Crystal, Space group, System, Functional, Remark, Result
GaBNP, -, "neutral N vacancy in a sheet, 32-atom cell", HSE06, -, computed widest gap near the Fermi level 1.478 eV; computed gap between filled and empty levels 0.831 eV; net spin moment of the cell 1 μB; largest spin moment on one atom 0.336 μB
HfFeMnSi2(100) surface, I-4m2, 5.5 Å thick, r²SCAN, doubtful: it includes the strain energy of another functional's geometry, surface energy 2.44 J/m²